HISS predicts that a regular Si-Si bond near the interface of SiO2 on Si0.75Ge0.25(001) strained to Si (1.6 Å into the Si0.75Ge0.25 from interface 1, total charge 0, reaction: Si-Si + HF → Si-F + H-Si) (remark: one path at one site in one model; the products have a lower arrangement; not checked against measurements) has a final-state energy, EFS, with the bare neutral site and HF in the gas phase as the energy zero of 0.23 eV.
r²SCAN on HSE06 geometries gives platinum replacing gallium in α-GaN (charge 0, spin 3/2, about C3v symmetry, nucleus: Pt with 4 N at 2.09 to 2.10 Å, part of the defect and with the most spin) (remark: transition-metal guests' couplings missed their lab check; the orbital term is left out, and may be large; in a test radical the isotropic part was over 25% off the all-electron value) a b(¹⁹⁵Pt) (A∥ = a_iso + 2b) of 2.32 MHz.
PBEsol on HSE06 geometries predicts that boron replacing germanium in alpha-quartz GeO₂ (q = +1, S = 1, approximate C1 symmetry) (remark: a lower, rearranged state exists) has a total boron spin population of -0.02 electrons, a total germanium spin population of -0.02 electrons and a total oxygen spin population of 2.05 electrons.
ωB97M-V//ωB97X-D3(BJ) predicts that I⁺ elimination from CF₂BrI⁺ in vacuum to yield CF₂Br (remark: not checked against measurements) has an E_diss at 0 K of 2.43 eV.